AgNiFeF6 in #163 | r2SCAN+U and HSE06 | static k value: 6
Ag2Mn3(P2O7)2 in P-1 | r2SCAN+U and HSE06 | static k value: 9
FeSe2 in #205 | DFT-r2SCAN | static k value: 22
Sr7CaIr2O12 in #155 | PBEsol+U | static k value: 16